{"formula": "CH₄ on the (0001) surface of ruthenium precovered with 5.9 iodine atoms per nm²", "case": "periodic surface cell of 1.02 square nanometres", "xc": "r²SCAN+rVV10//rev-vdW-DF2", "remark": "the same calculation in rev-vdW-DF2 missed its lab check on clean surfaces", "surface binding energy of the adsorbate, E_b (negative if bound) [eV]": -0.27, "adsorption energy penalty vs. the clean surface (positive = weaker binding) [eV]": -0.09}
{"formula": "ZrCp(NMe2)3 adsorbed on bare RuAl(110)", "case": "molecularly adsorbed at 1.00 per nm²", "xc": "r²SCAN+rVV10", "remark": "this method missed its lab check", "adsorption energy, negative when adsorption is favourable [eV]": -3.02}
{"formula": "MeCpH adsorbed on Rh(111)", "case": "MeCpH: 1-methylcyclopentadiene", "xc": "optB88-vdW//rev-vdW-DF2", "remark": "the same calculation in rev-vdW-DF2 missed its lab check", "surface binding energy of the adsorbate, E_b (negative if bound) [eV]": -2.29, "ΔE_form (ref. CH₄(g) and H₂(g)) [eV]": 4.16}
{"formula": "Ti(OiPr)4 adsorbed on bare Co(0001)", "case": "molecularly adsorbed at 0.68 per nm²", "xc": "r²SCAN+rVV10", "remark": "this method missed its lab check", "adsorption energy, negative when adsorption is favourable [eV]": -2.39}
{"formula": "β-Si₃N₄(0001) surface bearing 6.0 OH and 6.0 NH per nm², with adsorbed SiCl₄", "case": "molecularly adsorbed at 0.67 per nm²", "xc": "RPBE-D3//r²SCAN+rVV10", "remark": "not checked against measurements; the surface is metastable, as it has a lower form", "adsorption energy, negative when adsorption is favourable [eV]": -0.37}
{"formula": "AlMe2Cl adsorbed on α-cristobalite SiO2(101) with 4.9 Cl per nm²", "case": "molecularly adsorbed at 0.61 per nm²", "xc": "RPA+rSE@PBEsol//r²SCAN+rVV10", "remark": "not checked against measurements; counts from the monomer, though the vapour can be largely dimers; at best metastable, as a reacted form is lower in r2SCAN+rVV10", "adsorption energy, negative when adsorption is favourable [eV]": -0.47}
{"formula": "SiCl₄ adsorbed on the Ni/Si-terminated NiSi(111) surface", "xc": "optB88-vdW//rev-vdW-DF2", "remark": "the same calculation in rev-vdW-DF2 missed its lab check", "surface binding energy of the adsorbate, E_b (negative if bound) [eV]": -0.52, "energy of formation from HCl(g), SiH₄(g) and H₂(g) [eV]": -3.78}
{"formula": "MeSH adsorbed on bare CoSi2(111), ending in a Si-Co-Si trilayer", "case": "molecularly adsorbed at 0.91 per nm²", "xc": "rev-vdW-DF2", "remark": "not checked against measurements", "adsorption energy, negative when adsorption is favourable [eV]": -0.95}